{"compound": "boron at the (11-22)[1-100] symmetric tilt grain boundary in hcp ruthenium", "system": "optimal segregation site, A = 0.95 nm² per solute atom", "method": "r2SCAN", "shortest B-Ru distance from the solute [Å]": 2.09, "q_Bader of the B solute [e]": -0.12, "Voronoi volume of the B solute [Å^3]": 8.9}